Calculated properties

Substitutional gallium (Ga_C) in C (carbon) (space group Fd3̄m, No. 227) (charge 0, spin 1/2, about C3v symmetry, nucleus: Ga with 4 C at 1.78 to 1.86 Å, part of the defect, 1.86 Å from the atom with the most spin) was studied in r2SCAN on HSE06 geometries (remark: the isotropic part lacks core polarization; in a test radical the isotropic part was over 25% off the all-electron value), where its isotropic ⁶⁹Ga hyperfine coupling a equals -109 MHz and its axial ⁶⁹Ga hyperfine coupling b (A∥ = a + 2b) equals 63.9 MHz.
Within LAK on r2SCAN geometries, an O atom (bonded to 3 In and 1 Ga; to 2 In and 1 Ga without the defect; 3.33 Å from the defect) at interstitial H (charge +1; as a hydroxyl; nearest metals Ga at 2.6 Å, In at 2.7 Å, In at 2.7 Å, Ga at 3.0 Å and Zn at 3.4 Å) in amorphous InGaZnO₄ (remark: such values missed their lab check; a learned potential made the glass; includes a lasting rearrangement of the glass) is found to have a quadrupole coupling C_Q of ¹⁷O of 3.30 MHz.
Within HSE06 on r2SCAN geometries, an In atom (with a share of the trapped electrons; neighbours O at 2.11, 2.17, 2.20 and 2.20 Å; nearest metal Zn at 3.02 Å; 2.08 Å from the defect) at an O vacancy (charge 0; the missing O was bonded to 2 In and 2 Zn; nearest metals Zn at 1.7 Å, In at 2.1 Å, In at 2.1 Å, Zn at 2.7 Å and Zn at 3.3 Å) in amorphous In-Zn oxide (In:Zn = 1:2) (remark: such values missed their lab check, which had only other elements; a learned potential made the glass; it may ionize in a larger cell) is found to have a quadrupole coupling C_Q of ¹¹⁵In of 239 MHz and a field-gradient asymmetry η of 0.73.
gaseous AsPhCl2 (name: dichloro(phenyl)arsine) was studied in binary-encounter-Bethe (BEB) theory on G0W0 levels//ωB97X-D3(BJ) (remark: not checked against measurements), where its electron-impact ionization rate coefficient (Maxwellian electrons, kT = 2 eV) equals 6.9e-16 m³/s, its electron-impact ionization rate coefficient (Maxwellian electrons, kT = 3 eV) equals 5.6e-15 m³/s, its electron-impact ionization rate coefficient (Maxwellian electrons, kT = 5 eV) equals 3.6e-14 m³/s and its electron-impact ionization rate coefficient (Maxwellian electrons, kT = 10 eV) equals 1.8e-13 m³/s.
A Ga atom (bonded to 4 O; 1.74 Å from the defect) at an O vacancy with one H 3.4 Å away (charge +1; as H on metal; the missing O was bonded to 2 Ga and 1 Zn; the metals nearest to the vacant site are Ga at 1.7 Å, Ga at 2.0 Å, Zn at 2.1 Å, Ga at 3.3 Å and Zn at 3.4 Å) in amorphous Ga-Zn-O with Ga:Zn = 2:1 was studied in LAK on r2SCAN geometries (remark: such values missed their lab check; a learned potential made the glass), where its quadrupole coupling C_Q of ⁷¹Ga equals -21.2 MHz.
Within ωB97M-V//r2SCAN+rVV10, the reaction La(OCH3)2* + Cl* → La vacancy + LaCl(OCH3)2(g) at a top La atom (originally bonded to 8 Cl) on LaCl₃(101̄0) slab (1.96 nm² cell) (remark: not checked against measurements) is found to have a desorption energy of the etch product of 5.49 eV.
An O atom (bonded to 3 In; 2.63 Å from the defect) at an O vacancy (charge 0; the missing O was bonded to 4 In; nearest metals In at 1.7 Å, In at 2.4 Å, In at 2.5 Å, In at 2.8 Å and Zn at 3.7 Å) in amorphous In-Zn-O with In:Zn = 2:1 was studied in HSE06 on r2SCAN geometries (remark: such values missed their lab check; a learned potential made the glass; includes a lasting rearrangement of the glass), where its quadrupole coupling C_Q of ¹⁷O equals 5.18 MHz.
a lone B ad-atom on Rh(110) was studied in r2SCAN+rVV10 (remark: not checked against measurements; the slab's magnetism may be an artefact), where its adsorption energy from the free atom (negative if bound) equals -7.080 eV.
Al(CH3)2 adsorbed on Al-terminated RuAl(100) precovered with 1.9 dmbd per nm² (1.61 nm² cell, dmbd: 2,3-dimethylbutadiene) was studied in RPBE//rev-vdW-DF2 (remark: the same calculation in rev-vdW-DF2 missed its lab check on clean surfaces; the program warned about an electronic state; the clean surface's cell may differ in width), where its change in adsorption energy from the clean surface (positive if weaker) equals 0.29 eV.
Within HSE06 ΔSCF on r2SCAN geometries, an O atom (of a hydroxyl; neighbours Ga at 1.88 Å (which has 5 O), Ga at 2.09 Å (5 O); H at 0.990 Å; 0.99 Å from the defect) at interstitial H (charge -1; as a hydroxyl; nearest metals Zn at 2.3 Å, Ga at 2.3 Å, Ga at 2.4 Å, Ga at 2.7 Å and Ga at 3.0 Å) in amorphous Ga-Zn-O with Ga:Zn = 5:1 (remark: a learned potential made the glass; metals trap two of the electrons; includes a lasting rearrangement of the glass; without the cell's charged background, about 0.2 eV higher per unit of positive charge) is found to have a core-level O 1s binding-energy shift (relative to its element's mean in the defect-free film) of 1.07 eV.
RuF₅ adsorbate on RuSi(110) in the CsCl structure, terminated by both Ru and Si, carrying 10.3 preadsorbed H per nm² (0.97 nm² cell) was studied in RPBE//rev-vdW-DF2 (remark: the same calculation in rev-vdW-DF2 missed its lab check on clean surfaces; the layer rearranges into a higher form than its reference, and a lower one may exist; it may split as it lands), where its adsorption energy (negative if bound) equals -3.04 eV.
Within PBEsol, the band of the Hf-Cl stretch of Cl bonded to Hf (one mode per cell) at the reacting site after the step HfCl4 → HfCl3* + Cl* on clean monoclinic ZrO₂(1̄11) surface (1.3 nm² cell) (remark: not checked against measurements; the product may have lower forms; less sure, as it couples to atoms that were held; rough, from few k-points) is found to have an infrared intensity (per cell, summed over both in-plane directions) of 130 km/mol.